Computed values

Compound, Space group, System, Theory, Result
T′-praseodymium cuprate, -, (001) plane strained biaxially by +0.8%, r2SCAN meta-GGA, net magnetic moment μ 0.54 Bohr magnetons per atom
CdZn2S2Se, I-4m2, +2% uniaxial strain along [100], GGA-PBEsol, cell parameter along the c axis 16.72 angstrom; crystal density 4.815 g/cm3; average nearest-neighbor distance 2.393 angstrom; minimum first-shell distance around Zn 2.346 angstrom; distance from zinc to the furthest atom in its first coordination sphere 2.444 angstrom; mean lateral strain ε_lat -0.639 %
HfSSe, -, "2D form, biaxial in-plane strain ε = +0.8%", DFT-LDA, strain energy Es 1.179 meV per atom; mean in-plane 2D stress (positive = tensile) 0.740 N/m
AlCNb₂ MAX phase, No. 194, P = 6 GPa, PET-MAD-S 1.6 (machine-learned potential), volume per atom 14.1 Å3/atom
BiGeInTe₄, -, "2D form, ε = +2.4% along the shortest lattice translation, zero transverse strain", GGA-PBE, average nearest-neighbor distance 2.923 angstrom; thickness t measured between outermost atomic centres 10.95 angstrom; minimum first-shell distance around Ge 2.844 angstrom; distance from germanium to the furthest atom in its first coordination sphere 2.876 angstrom
monoclinic Al₂B₃GaN₆, No. 8, uniaxially strained by -1.5% along [100], GGA-PBEsol, electron effective mass m* 0.60 m₀
β-pearl ash, No. 15, "under uniaxial strain of +1.5% in the [010] direction, other dimensions fixed", r2SCAN meta-GGA, average nearest-neighbor distance 1.777 angstrom; minimum first-shell distance around O 1.298 angstrom; distance from oxygen to the furthest atom in its first coordination sphere 1.299 angstrom
hexagonal AlInO₂Ti₄, No. 187, -, GGA-PBE, E_form -1.38 eV/atom